Simulation summary

We ran r2SCAN, against HSE06's band edges on K(Ba) in rocksalt baria and found that its dopant acceptor level above the VBM is 0.25 eV and its energy separation between the deepest defect level and the nearest band edge is 0.25 eV.
When Mg(Sc) in orthorhombic ScYS₃ (Pnma) is calculated with r2SCAN, against HSE06's band edges, the dopant acceptor level above the VBM is 0.09 eV and the energy separation between the deepest defect level and the nearest band edge is 0.09 eV.
We ran r2SCAN+rVV10, against HSE06's band edges on Si(P) in tetragonal CuPS₃ (P4₂/mnm) and found that its dopant acceptor level above the VBM is 0.24 eV and its energy separation between the deepest defect level and the nearest band edge is 0.24 eV.
We ran r2SCAN, against HSE06's band edges on Be(B) in tetragonal NaKCsBP₂ (P4/nmm) and found that its dopant acceptor level above the VBM is 0.94 eV and its energy separation between the deepest defect level and the nearest band edge is 0.94 eV.
When Cd(In) in cubic RhIn₃O₆ (Ia3̄) is calculated with r2SCAN, against HSE06's band edges, the dopant acceptor level above the VBM is 0.69 eV and the energy separation between the deepest defect level and the nearest band edge is 0.69 eV.
When K(Ba) in orthorhombic Ta₃Ga₃Pb₂Ba₄O₁₈ (Imm2) is calculated with r2SCAN, against HSE06's band edges, the dopant acceptor level above the VBM is 0.57 eV and the energy separation between the deepest defect level and the nearest band edge is 0.57 eV.
We ran r2SCAN, against HSE06's band edges on Na(Sr) in monoclinic TaIrSr₂O₆ (P2₁/c) and found that its dopant acceptor level above the VBM is 0.39 eV and its energy separation between the deepest defect level and the nearest band edge is 0.39 eV.
We ran r2SCAN, against HSE06's band edges on Na(Sr) in cubic TlIrSrH₆ (F4̄3m) and found that its dopant acceptor level above the VBM is 1.11 eV and its energy separation between the deepest defect level and the nearest band edge is 1.11 eV.
When Na(Sr) in cubic double perovskite strontium aluminum tantalate is calculated with r2SCAN, against HSE06's band edges, the dopant acceptor level above the VBM is 0.53 eV and the energy separation between the deepest defect level and the nearest band edge is 0.53 eV.
We ran r2SCAN, against HSE06's band edges on P(S) in tetragonal Al₂CuLiS₄ (P4̄m2) and found that its dopant acceptor level above the VBM is 1.22 eV and its energy separation between the deepest defect level and the nearest band edge is 1.22 eV.
We ran r2SCAN, against HSE06's band edges on Sc(Hf) in tetragonal SnHf₂O₆ (P4₂/mnm) and found that its dopant acceptor level above the VBM is 0.71 eV and its energy separation between the deepest defect level and the nearest band edge is 0.71 eV.
We ran a hydrogen-like model (on r2SCAN+rVV10's band mass) on Li(Be) in trigonal Be₃TeSe₂ (P3m1) (remark: a hydrogen-like estimate) and found that its dopant acceptor level above the VBM is 0.11 eV and its energy separation between the deepest defect level and the nearest band edge is 0.11 eV.
When S(Cl) in hexagonal AlTl₄Br₃Cl₄ (P6₃) is calculated with r2SCAN+rVV10, against HSE06's band edges, the dopant acceptor level above the VBM is 1.07 eV and the energy separation between the deepest defect level and the nearest band edge is 1.07 eV.
We ran r2SCAN, against HSE06's band edges on Na on Ca's site in CaSnO3 (Pnma) and found that its dopant acceptor level above the VBM is 1.11 eV and its energy separation between the deepest defect level and the nearest band edge is 1.11 eV.
We ran r2SCAN+rVV10, against HSE06's band edges on As(Se) in tetragonal Be₃ZnSe₄ (I4̄2m) and found that its dopant acceptor level above the VBM is 1.09 eV and its energy separation between the deepest defect level and the nearest band edge is 1.09 eV.
When Mg(Ga) in orthorhombic HfGa₂ZnN₄ (Pmn2₁) is calculated with r2SCAN, against HSE06's band edges, the dopant acceptor level above the VBM is 0.48 eV and the energy separation between the deepest defect level and the nearest band edge is 0.48 eV.